Computed values

We ran DFT (PBEsol) on PdSnTi6 (P3, no. 143) (remark: doubtful: the average over energy may be far from the value at the Fermi level itself, and can even change the other way) and found that its density of states within about 0.4 eV of the Fermi level is 1.147 states/eV per atom.
We ran rev-vdW-DF2 on Pt5Se9Te (Cm) (-2.4% uniaxial strain along [001]) and found that its density of states within about 0.4 eV of the Fermi level is 0.320 states/eV per atom, its energy relative to the unstrained cell is 2.736 meV/atom and its uniaxial stress, positive in tension is -1.704 GPa.
When As2Ga3In3N3P (P1, no. 1) (under 4.5 GPa) is calculated with r2SCAN meta-GGA, the density of states within about 0.4 eV of the Fermi level is 0.136 states/eV per atom.
We ran MS0 on Mn2Zn5Ga (Pbam) and found that its density of states within about 0.4 eV of the Fermi level is 0.404 states/eV per atom, its spin polarisation near the Fermi level is -38.81 % and its largest spin moment on one atom is 3.405 μB.
When Mo3NbSe2Te6 (P3m1, no. 156) is calculated with r²SCAN+rVV10, the density of states within about 0.4 eV of the Fermi level is 0.304 states/eV per atom.
When BiCr2Te6 (P-31m, no. 162) (spin polarization neglected) is calculated with DFT-LDA, the density of states within about 0.4 eV of the Fermi level is 1.152 states/eV per atom and the energy relative to the ferromagnetic start is 500.7 meV per Cr atom.
When CrAg4 (P-1) is calculated with BEEF-vdW, the density of states within about 0.4 eV of the Fermi level is 0.404 states/eV per atom and the largest spin moment on one atom is 3.825 μB.
We ran LAK on Hf4MoN6Nb (Amm2, no. 38) and found that its density of states within about 0.4 eV of the Fermi level is 0.287 states/eV per atom.
When C4SiTa2Zr4 (C2/m, no. 12) (under 8 GPa) is calculated with v2-sregTM, the density of states within about 0.4 eV of the Fermi level is 0.325 states/eV per atom.
We ran HSE06 hybrid DFT on Co2Ti5 (C2/c, no. 15) (uniaxial strain ∥ [010]: +1%) (remark: doubtful: the average over energy may be far from the value at the Fermi level itself, and can even change the other way) and found that its density of states within about 0.4 eV of the Fermi level is 0.419 states/eV per atom.
When arsenic dioxide (Pmna, no. 53) (under 1.5 GPa) is calculated with r²SCAN+D3(BJ), the density of states within about 0.4 eV of the Fermi level is 0.021 states/eV per atom.
When Co7Cu5 (P3m1, no. 156) is calculated with DFT (PBEsol), the density of states within about 0.4 eV of the Fermi level is 0.872 states/eV per atom, the spin polarisation near the Fermi level is -49.43 % and the largest spin moment on one atom is 1.563 μB.